Computed values

transition-state theory with Eckart tunneling on PBE0-D3(BJ)//ωB97X-D3(BJ) gives the vapor-phase conversion of Mo(C6H6)(CO)2 into Mo(SiH2Cl)(C6H6)Cl(CO)2 via SiH2Cl2 oxidative addition (remark: the same calculation in ωB97M-V missed its lab check on rates; part of the path wasn't followed, so the barrier may be higher; overstated, as the saddle lies below the reactants; may be far slower at low pressure) a decadic logarithm of the reaction rate constant in cm³ per molecule per second at 100 °C in the high-pressure limit of -9.6, a decadic logarithm of the reaction rate constant in cm³ per molecule per second at 200 °C in the high-pressure limit of -10.0, a decadic logarithm of the reaction rate constant in cm³ per molecule per second at 300 °C in the high-pressure limit of -10.8 and a decadic logarithm of the reaction rate constant in cm³ per molecule per second at 400 °C in the high-pressure limit of -11.5.
transition-state theory with Eckart tunneling on PW6B95-D3(BJ)//ωB97X-D3(BJ) gives the gas-phase ligand-exchange reaction (η5-C5H5)Ni(C3H5) + BCl3 → (η5-C5H5)NiCl + BCl2CH2CHCH2 (remark: not checked against measurements; spin-contaminated; needs a change of spin, so may be far slower) a log10 of the high-pressure-limit rate constant (cm³ molecule⁻¹ s⁻¹) for the singlet pathway at 100 °C of -20.5, a log10 of the high-pressure-limit rate constant (cm³ molecule⁻¹ s⁻¹) for the singlet pathway at 200 °C of -19.3, a log10 of the high-pressure-limit rate constant (cm³ molecule⁻¹ s⁻¹) for the singlet pathway at 300 °C of -18.6 and a log10 of the high-pressure-limit rate constant (cm³ molecule⁻¹ s⁻¹) for the singlet pathway at 400 °C of -18.0.
transition-state theory with Eckart tunneling on ωB97M-V//ωB97X-D3(BJ) gives the gas-phase ligand-exchange reaction Sn(CH3)4 + AlCl3 → Sn(CH3)3Cl + Al(CH3)Cl2 (remark: not checked against measurements; overstated, as the saddle lies below the reactants) a decadic logarithm of the reaction rate constant in cm³ per molecule per second at 100 °C in the high-pressure limit of -15.6, a decadic logarithm of the reaction rate constant in cm³ per molecule per second at 200 °C in the high-pressure limit of -15.4, a decadic logarithm of the reaction rate constant in cm³ per molecule per second at 300 °C in the high-pressure limit of -15.2 and a decadic logarithm of the reaction rate constant in cm³ per molecule per second at 400 °C in the high-pressure limit of -15.1.
transition-state theory with Eckart tunneling on PW6B95-D3(BJ)//ωB97X-D3(BJ) predicts that the gas-phase abstraction Cu(hfac)(vtms) + H → Cu(Si(CH2)(CH3)2(CHCH2))(hfac) + H2 (hfac: hexafluoroacetylacetonate, vtms: vinyltrimethylsilane, SiC5H12) (remark: not checked against measurements) has a decadic logarithm of the reaction rate constant in cm³ per molecule per second at 100 °C in the high-pressure limit of -14.5, a decadic logarithm of the reaction rate constant in cm³ per molecule per second at 200 °C in the high-pressure limit of -13.8, a decadic logarithm of the reaction rate constant in cm³ per molecule per second at 300 °C in the high-pressure limit of -13.2 and a decadic logarithm of the reaction rate constant in cm³ per molecule per second at 400 °C in the high-pressure limit of -12.8.
transition-state theory with Eckart tunneling on PW6B95-D3(BJ)//ωB97X-D3(BJ) predicts that the gas-phase protolysis NbF2I3 + HI → NbFI4 + HF (remark: the same calculation in ωB97M-V missed its lab check on rates) has a decadic logarithm of the reaction rate constant in cm³ per molecule per second at 100 °C in the high-pressure limit of -20.3, a decadic logarithm of the reaction rate constant in cm³ per molecule per second at 200 °C in the high-pressure limit of -18.9, a decadic logarithm of the reaction rate constant in cm³ per molecule per second at 300 °C in the high-pressure limit of -17.9 and a decadic logarithm of the reaction rate constant in cm³ per molecule per second at 400 °C in the high-pressure limit of -17.3.
transition-state theory with Eckart tunneling on PBE0-D3(BJ)//ωB97X-D3(BJ) gives the homogeneous gas-phase protolytic reaction between NbF5 and CH3CH2OH producing Nb(CH3CH2O)F4 and HF (remark: the same calculation in ωB97M-V missed its lab check on rates; overstated, as the saddle lies below the reactants) a decadic logarithm of the reaction rate constant in cm³ per molecule per second at 100 °C in the high-pressure limit of -14.1, a decadic logarithm of the reaction rate constant in cm³ per molecule per second at 200 °C in the high-pressure limit of -14.2, a decadic logarithm of the reaction rate constant in cm³ per molecule per second at 300 °C in the high-pressure limit of -14.2 and a decadic logarithm of the reaction rate constant in cm³ per molecule per second at 400 °C in the high-pressure limit of -14.3.
transition-state theory with Eckart tunneling on CCSD(T)//ωB97X-D3(BJ) gives the gas-phase abstraction Si(CH3)4 + O → Si(CH2)(CH3)3 + OH (remark: this method's rates of abstraction were about tenfold off measurements) a decadic logarithm of the reaction rate constant in cm³ per molecule per second at 100 °C in the high-pressure limit of -14.9, a decadic logarithm of the reaction rate constant in cm³ per molecule per second at 200 °C in the high-pressure limit of -14.2, a decadic logarithm of the reaction rate constant in cm³ per molecule per second at 300 °C in the high-pressure limit of -13.6 and a decadic logarithm of the reaction rate constant in cm³ per molecule per second at 400 °C in the high-pressure limit of -13.2.
transition-state theory with Eckart tunneling on PW6B95-D3(BJ)//ωB97X-D3(BJ) gives the homogeneous gas-phase protolytic reaction between Si(OCH3)4 and PH3 producing CH3OSi(OCH3)(PH2)OCH3 and CH3OH (remark: the same calculation in ωB97M-V missed its lab check on rates) a decadic logarithm of the reaction rate constant in cm³ per molecule per second at 100 °C in the high-pressure limit of -43.0, a decadic logarithm of the reaction rate constant in cm³ per molecule per second at 200 °C in the high-pressure limit of -36.7, a decadic logarithm of the reaction rate constant in cm³ per molecule per second at 300 °C in the high-pressure limit of -32.6 and a decadic logarithm of the reaction rate constant in cm³ per molecule per second at 400 °C in the high-pressure limit of -29.6.